First-principles data

r²SCAN predicts that HfFe<sub>5</sub> [F-43m, no. 216] has a D(E) averaged from about 0.2 eV below to about 0.2 eV above E<sub>F</sub> of 0.366 states/eV per atom, a spin polarization ratio near the Fermi energy of -26.86 % and a largest local magnetic moment (spin contribution) of 3.037 μ_B.
GGA-PBEsol predicts that MoCu [P2<sub>1</sub>/m, no. 11] (on the lattice of MoAg) has a D(E) averaged from about 0.2 eV below to about 0.2 eV above E<sub>F</sub> of 0.583 states/eV per atom, a polarization-averaged intraband plasma energy of 4.797 eV and a (ρλ)_avg over directions of 11.44 10⁻¹⁶ Ω m².